Simulation summary

We ran HSE06-D3(BJ)//r2SCAN+rVV10 on the etch step (*Ge)(*Si)SiF2 + HF(g) → (*Ge)SiF3 + *SiH (HF breaking the Si-Si back bond; once the site has reacted with 1 F2; Ge in place of one of the site's Si neighbours) on F/Si(100)-(2×1) with F-Si-Si-F dimers (1.18 nm² cell) (remark: not checked against measurements) and found that its energy of adsorption before reaction (negative = favourable) is -0.26 eV and its product energy minus the sum of the isolated reactant energies is -1.06 eV.
We ran DFT (LDA) on wurtzite GaN with Mg on 16.7% of the cation sites and Ti on 16.7% of the cation sites ((0001) film at -2% biaxial strain, one quasi-random Ga32Mg8Ti8N48 cell, single domain) (remark: the same calculation in r2SCAN+rVV10 missed its lab check) and found that its d33,f (clamped film, out-of-plane) is 2.37 pm/V.
We ran B2GP-PLYP-D3(BJ)//ωB97X-D3(BJ) on the gas-phase dissociation SiMe3(O2CH) → SiMe3 + O2CH (remark: not checked against measurements) and found that its BDE at 0 K is 5.51 eV.
We ran transition-state theory on r2SCAN+rVV10 on a single Cu adatom on one layer of pseudomorphic Re on Ru(0001) (remark: not checked against measurements; the added element's arrangement is assumed; only a scale, as the barrier is under 3 kT) and found that its hopping rate per path in the easiest direction at 400 °C is 1.9e+11 s⁻¹.